Computed values

Calculations on trigonal Sc2GaAl3N6 (space group P3m1) with DD-r²SCANH yield a calculated largest eigenvalue gap in the neighborhood of the Fermi level of 2.538 eV and a calculated energy of the lowest unoccupied state relative to the highest occupied state of 2.538 eV.
With GW (G₀W₀@r²SCAN), we obtain for a neutral S vacancy (4-fold site) in CaSn2S5 (space group Pmmn) (32-atom cell) a calculated largest eigenvalue gap in the neighborhood of the Fermi level of 2.348 eV and a calculated energy of the lowest unoccupied state relative to the highest occupied state of 2.348 eV.